HSE predicts that the V_C–Sn_C center in cubic diamond (carbon) (charge 0, spin 1, about D3d symmetry, nucleus: C with 4 C at 1.51 to 1.55 Å, 1.51 Å from the atom with the most spin, mean of 6 alike) has a ¹³C hyperfine tensor eigenvalue with the smallest absolute value of -4.00 MHz, a middle principal component of the carbon-13 HFC tensor (ordered by magnitude) of -5.18 MHz, a largest-magnitude principal value of the ¹³C hyperfine tensor of -5.40 MHz and a core spin-polarisation contribution to the ¹³C Fermi contact term of 0.36 MHz.
HSE gives Ti on Si's site next to interstitial N in 4H-SiC (space group P63mc) (4H polytype, charge +2, spin 1/2, on the quasi-cubic site of Si, about Cs symmetry, nucleus: C with 1 N at 1.26 Å, 2 Si at 1.90 Å and 1 Ti at 2.79 Å, 1.26 Å from the atom with the most spin) a ¹³C hyperfine tensor eigenvalue with the smallest absolute value of -2.28 MHz, a middle principal component of the carbon-13 HFC tensor (ordered by magnitude) of -42.0 MHz, a largest-magnitude principal value of the ¹³C hyperfine tensor of -51.9 MHz and a core spin-polarisation contribution to the ¹³C Fermi contact term of -12.9 MHz.